monoclinic Cd4SeTe3 [Cm] / PBEsol / a: 7.801 Å / b lattice parameter: 4.514 Å / cell length c: 14.93 Å / D_calc: 5.847 g/cm³ / ⟨dNN⟩: 2.735 Å / average distance from Se to its 4 nearest neighbors: 2.685 Å
hexagonal HfTaB4 [P6/mmm], vanadium incorporated on the hafnium sublattice, 1 of 4 replaced / AM05 (remark: doubtful: it includes the strain energy of another functional's geometry) / energy of substitution: 1.47 eV
tetragonal Fe4Pt4Ni(100) surface [I4/mmm], 8.1 Å thick / r²SCAN / magnetization M: 1.70 μB/atom
Mo [Im-3m], Rh substituting for Mo, 1 in 32 / HSE06 (remark: doubtful: it includes the strain energy of another functional's geometry) / energy of substitution: 0.62 eV
tetragonal Rb2NiH4(100) surface [I4/mmm], 14.6 Å thick / HSE06 / surface energy per unit area: 0.24 J/m2
tetragonal FeAl2B2 [P4/mbm] / rMS-RPBEl / D(E) averaged from about 0.4 eV below to about 0.4 eV above EF: 0.316 states/eV per atom / degree of spin polarisation around EF: 13.36 % / highest spin magnetic moment among all atomic sites: 0.291 μ_B
monoclinic Sc2GaAlN4 [Pm], point defect Zn_Ga, 1 of 4 replaced / r²SCAN / cell spin magnetic moment: 1 μ_B / highest spin magnetic moment among all atomic sites: 0.412 μ_B
FeIrGa [P-62m], neutral O interstitial, 27-atom cell, from the pure elements / HSE06 (remark: doubtful: it includes the strain energy of another functional's geometry) / defect formation enthalpy ΔHf: 0.20 eV
Nb2TiVS5O3 [Cm] / PBEsol / formation energy from the elements: -1.56 eV per atom
trigonal MoAlN2 [P3m1] / rev-vdW-DF2 / D(E) averaged from about 0.4 eV below to about 0.4 eV above EF: 0.625 states/eV per atom
Nb4Mo3Fe [Pmmm], W substituting for Mo (14-fold site), 1 in 12 / r²SCAN (remark: doubtful) / cell spin magnetic moment: 4.872 μ_B
tetragonal Mg8S6TeSe [I-42m] / HLE16 / CBM effective mass: 0.36 mₑ